First-principles data

[PET-OMAD-S+D3(BJ) (machine-learned potential)] Sn2GeSi2 (P1), P substituting for Sn (site 2 of 4), 1 in 12: substitution energy E_sub = 0.14 eV
[HSE] GeSiN2O (#7), C_N center (site 1 of 4), 1 out of 16: substitution energy E_sub = 3.25 eV
[GGA-PBEsol] MgCd3SeTe3 (#38), Cl_Se center, 1 out of 4 (remark: doubtful): substitution energy E_sub = 0.49 eV
[HSE] Ca2RuIrSn4 (#38), Hf_Ca center (next to 3 Ir and 10 Sn), 1 out of 8: substitution energy E_sub = 0.79 eV
[SCAN+rVV10] ε-FeSi-type nickel monosilicide, substitutional vanadium impurity at the Si site, 1 out of 16 (remark: doubtful: it includes the strain energy of another functional's geometry): substitution energy E_sub = -0.12 eV
[SevenNet-l3i5 (machine-learned potential)] Hf2NbMo3 (#166), W_Hf center, 1 out of 8: substitution energy E_sub = 0.95 eV
[OFR2] arsenic(III) selenide (#12), Nb_As center (3-fold site), 1 out of 12 (remark: doubtful: it includes the strain energy of another functional's geometry): substitution energy E_sub = -0.62 eV
[LDA] Ba6IrPt2 (#148), Ag_Ir center, 1 out of 4 (remark: doubtful: it includes the strain energy of another functional's geometry): substitution energy E_sub = -0.38 eV
[GGA-PBEsol] HgZnTe2 (#31), Sb_Te center (next to 3 Hg and 1 Zn), 1 out of 16: substitution energy E_sub = 0.95 eV
[GGA-PBEsol] In3GaAl2As6 (#8), Sn_In center (site 2 of 3), 1 out of 9: substitution energy E_sub = 0.91 eV
[r²SCAN] Hf2TaMoSi2 (#26), Zr_Ta center, 1 out of 4: substitution energy E_sub = 0.41 eV
[GGA-PBEsol] In6Ga (C2/m), Si substituting for In (next to 2 Ga and 10 In), 1 in 24 (remark: doubtful): substitution energy E_sub = 0.86 eV
[r2SCAN+SOC] Zn3SbI3 (Pm), Ge substituting for Sb, 1 in 4 (remark: doubtful: it includes the strain energy of another functional's geometry): substitution energy E_sub = 1.22 eV
[r²SCAN] Pd5Cu5B2 (F-43m), C substituting for B, 1 in 4: substitution energy E_sub = 2.13 eV
[GGA-PBEsol] AuCuTeSe3 (#11), Sb_Te center, 1 out of 4: substitution energy E_sub = 0.48 eV
[LDA] In3N2P (#36), Pb_In center (site 3 of 3), 1 out of 12 (remark: doubtful: it includes the strain energy of another functional's geometry): substitution energy E_sub = 1.48 eV
[GGA-PBEsol] HfTi4Al2C3 (#160), Nb_Hf center, 1 out of 4: substitution energy E_sub = -0.02 eV
[HSE] Cu2ZnSnS4 (I-4), Ag substituting for Zn, 1 in 4 (remark: doubtful: it includes the strain energy of another functional's geometry): substitution energy E_sub = 2.21 eV
[r²SCAN] BaLa2ZnO5 (#140), Ga_Zn center, 1 out of 4: substitution energy E_sub = 1.20 eV
[LDA] Sc9ZrAl2 (P4/mmm), Ga substituting for Al, 1 in 4 (remark: doubtful: it includes the strain energy of another functional's geometry): substitution energy E_sub = -0.30 eV
[optPBE-vdW] LaCu4In (F-43m), K substituting for La, 1 in 4: substitution energy E_sub = 2.27 eV
[GGA-PBEsol] AlN (Fm-3m), As substituting for Al, 1 in 27: substitution energy E_sub = 6.22 eV
[GGA-PBEsol] SrAuCuGe2 (I-4m2), Si substituting for Ge, 1 in 10: substitution energy E_sub = -0.08 eV
[GGA-PBEsol] HfPd2Cu (#59), Zr_Hf center, 1 out of 8: substitution energy E_sub = 0.07 eV